Calculated properties

Within HSE06, C on Si's site next to a vacancy of Si in diamond cubic Si in Fd-3m (charge +1, spin 1/2, about C3v symmetry, nucleus: Si with 4 Si at 2.35 to 2.38 Å, 3.4 Å from the atom with the most spin, mean of 3 alike) (remark: sensitive to the k-mesh; the isotropic part lacks core polarization) is found to have a ²⁹Si HFC Axx (principal value of smallest magnitude) of -25.3 MHz, a middle principal silicon-29 HFC value by magnitude of -26.0 MHz and a largest-magnitude principal component of A(²⁹Si) of -46.7 MHz.
Within HSE06, a Si vacancy adjacent to a H interstitial in β-SiC (3C polytype, charge 0, spin 3/2, about C3v symmetry, nucleus: Si with 4 C at 1.85 to 1.90 Å, 1.85 Å from the atom with the most spin, mean of 3 alike) (remark: a state with opposed spins is lower; not HSE06's ground state; the isotropic part lacks core polarization) is found to have a ²⁹Si HFC Axx (principal value of smallest magnitude) of 10.8 MHz, a middle principal silicon-29 HFC value by magnitude of 10.9 MHz and a largest-magnitude principal component of A(²⁹Si) of 11.3 MHz.
Within HSE06, a H interstitial in zincblende SiGe (an ordered alloy, charge 0, spin 1/2, about C3v symmetry, nucleus: Si with 4 Ge at 2.40 to 2.42 Å, 2.41 Å from the atom with the most spin, mean of 3 alike) (remark: this charge is never the stable one; probably depends on the cell's size; sensitive to the k-mesh; the isotropic part lacks core polarization) is found to have a ²⁹Si HFC Axx (principal value of smallest magnitude) of 1.18 MHz, a middle principal silicon-29 HFC value by magnitude of 2.34 MHz and a largest-magnitude principal component of A(²⁹Si) of -7.42 MHz.
Within HSE06, O on N's site next to interstitial H in Si2N2O in Cmc21 (charge -1, spin 1/2, about C1 symmetry, nucleus: Si with 1 O at 1.63 Å and 3 N at 1.73 Å, 4.99 Å from the atom with the most spin) (remark: this charge is never the stable one; the isotropic part lacks core polarization) is found to have a ²⁹Si HFC Axx (principal value of smallest magnitude) of -23.2 MHz, a middle principal silicon-29 HFC value by magnitude of -23.6 MHz and a largest-magnitude principal component of A(²⁹Si) of -27.4 MHz.
Within HSE06, Si on N's site next to a vacancy of N in beta-Si3N4 in P63/m (charge -3, spin 1/2, on the N site with 3 Si at a mean 1.74 Å and the N site with 3 Si at a mean 1.74 Å, about C1 symmetry, nucleus: Si with 2 N at 1.79 to 1.83 Å and 2 Si at 2.18 to 2.34 Å, 2.34 Å from the atom with the most spin) (remark: the isotropic part lacks core polarization) is found to have a ²⁹Si HFC Axx (principal value of smallest magnitude) of -72.2 MHz, a middle principal silicon-29 HFC value by magnitude of -77.2 MHz and a largest-magnitude principal component of A(²⁹Si) of -113 MHz.
A B-on-Si substitution adjacent to a Ge-on-Si substitution in quartz (SiO2) in #154 (charge 0, spin 1/2, about C1 symmetry, nucleus: Si with 4 O at 1.61 Å, 4.26 Å from the atom with the most spin) was studied in HSE06 (remark: the isotropic part lacks core polarization), where its ²⁹Si HFC Axx (principal value of smallest magnitude) equals -0.02 MHz, its middle principal silicon-29 HFC value by magnitude equals -0.05 MHz and its largest-magnitude principal component of A(²⁹Si) equals -0.85 MHz.
Within HSE06, an O vacancy in zircon-type HfSiO4 (charge -3, spin 1/2, about Cs symmetry, nucleus: Si with 3 O at 1.77 to 1.78 Å and 1 Hf at 2.53 Å, 2.53 Å from the atom with the most spin) (remark: the state is in doubt; the isotropic part lacks core polarization) is found to have a ²⁹Si HFC Axx (principal value of smallest magnitude) of 7.33 MHz, a middle principal silicon-29 HFC value by magnitude of 56.3 MHz and a largest-magnitude principal component of A(²⁹Si) of 59.5 MHz.